First-principles data

Task: estimate the DFT (r2SCAN) result for Si substituting for P (next to 2 Al and 2 B) in Al3BP3As (Pmm2) (1 in 12).
Answer: substitutional energy 1.81 eV

Task: estimate the DFT (PBEsol) result for In substituting for Al in UNi4Al (F-43m) (1 in 4).
Answer: substitutional energy 0.66 eV